According to revTPSS, monoclinic HfWSiGe (space group P2_1/m) has a density of states within about 0.2 eV of the Fermi level of 0.432 states/eV per atom. According to r²SCAN, C15 ZrCo2 (space group Fd-3m) (under biaxial strain of +0.5% in the (001) plane) has a density of states within about 0.2 eV of the Fermi level of 1.220 states/eV per atom, an energy relative to the unstrained cell of 0.678 meV/atom and a mean in-plane stress, positive in tension of 1.542 GPa. At the HSE level, rhombohedral CrP2Se6 (space group R3) shows a density of states within about 0.2 eV of the Fermi level of 0.185 states/eV per atom, a spin polarisation near the Fermi level of 99.85 % and a largest spin moment on one atom of 3.074 μB. According to LDA, monoclinic Ti3CoBi (space group P2_1/m) has a density of states within about 0.2 eV of the Fermi level of 1.079 states/eV per atom. According to BEEF-vdW, Fe2Pt7 (space group P-31m) has a density of states within about 0.2 eV of the Fermi level of 0.883 states/eV per atom, a spin polarisation near the Fermi level of -27.78 % and a largest spin moment on one atom of 3.102 μB. According to r²SCAN, trigonal FeRh2Pt3 (space group P3m1) has a density of states within about 0.2 eV of the Fermi level of 1.228 states/eV per atom, a spin polarisation near the Fermi level of 2.85 % and a largest spin moment on one atom of 3.183 μB. At the HSE level, rhombohedral Pt3Fe4 (space group R3) shows a density of states within about 0.2 eV of the Fermi level of 0.184 states/eV per atom, a spin polarisation near the Fermi level of 36.35 % and a largest spin moment on one atom of 3.529 μB. At the HSE level, Hf2Rh6C (space group Fm-3m) shows a density of states within about 0.2 eV of the Fermi level of 0.392 states/eV per atom.